Simulation summary

- α-quartz SiO2 (space group P3221), B on Si's site next to interstitial F, charge -1, spin 1/2, about C1 symmetry, nucleus: F with 1 Si at 1.64 Å, part of the defect, 2.36 Å from the atom with the most spin: HSE (remark: in a test radical the isotropic part was over 25% off the all-electron value) isotropic ¹⁹F hyperfine coupling a 1.38 MHz, axial ¹⁹F hyperfine coupling b (A∥ = a + 2b) 8.96 MHz
- 4H-SiC, nearest-neighbor V<sub>C</sub>–F<sub>C</sub> pair, 4H polytype, charge 0, spin 1/2, on the quasi-cubic site of C and the quasi-cubic site of C, about C1 symmetry, nucleus: F with 2 Si at 1.80 to 1.86 Å, part of the defect, 2.57 Å from the atom with the most spin: r2SCAN on HSE06 geometries (remark: in a test radical the isotropic part was over 25% off the all-electron value) isotropic ¹⁹F hyperfine coupling a 1228 MHz, axial ¹⁹F hyperfine coupling b (A∥ = a + 2b) 50.9 MHz
- diamond cubic Si, nearest-neighbor F<sub>i</sub>–Zn<sub>Si</sub> pair, charge +1, spin 1, about Cs symmetry, nucleus: F with 1 Si at 1.64 Å and 1 Zn at 2.09 Å, part of the defect, 3.1 Å from the atom with the most spin: PBEsol on HSE06 geometries (remark: the ground state is unsure; not fully relaxed; sensitive to the k-mesh; in a test radical the isotropic part was over 25% off the all-electron value) isotropic ¹⁹F hyperfine coupling a -2.25 MHz, axial ¹⁹F hyperfine coupling b (A∥ = a + 2b) -1.44 MHz
- monoclinic HfO<sub>2</sub> (space group P2<sub>1</sub>/c, monoclinic), nearest-neighbor V<sub>O</sub>–F<sub>O</sub> pair, charge -2, spin 1/2, on the O site with 4 Hf at a mean 2.20 Å and the O site with 3 Hf at a mean 2.08 Å, about C1 symmetry, nucleus: F with 3 Hf at 2.11 to 2.25 Å, part of the defect, 3.77 Å from the atom with the most spin: HSE (remark: in a test radical the isotropic part was over 25% off the all-electron value) isotropic ¹⁹F hyperfine coupling a 3.36 MHz, axial ¹⁹F hyperfine coupling b (A∥ = a + 2b) -1.57 MHz
- bixbyite In2O3 (space group Ia-3), F on O's site next to Mg on In's site, charge +1, spin 1/2, on the In site with 6 O at a mean 2.18 Å, about C1 symmetry, nucleus: F with 1 Mg at 2.14 Å and 3 In at 2.23 to 2.42 Å, part of the defect, 3.02 Å from the atom with the most spin: PBEsol on HSE06 geometries (remark: in a test radical the isotropic part was over 25% off the all-electron value) isotropic ¹⁹F hyperfine coupling a -5.29 MHz, axial ¹⁹F hyperfine coupling b (A∥ = a + 2b) 3.12 MHz